{"compound": "bare Cu(111)", "system": "one impact of a neutral 25 eV Ar atom, incident along the normal, on a line that passes 1.39 Å from Cu at the top and 1.43 Å from Cu at the top, slab at 0 K", "method": "r2SCAN molecular dynamics", "remark": "one trajectory, not a mean", "kinetic energy of the remaining atoms at the end of the simulation (546 fs) [eV]": 4.01, "potential energy change at the end of the simulation (546 fs) [eV]": 5.92, "cumulative energy removed by heat-bath damping at the end of the run (t = 546 fs) [eV]": 13.94}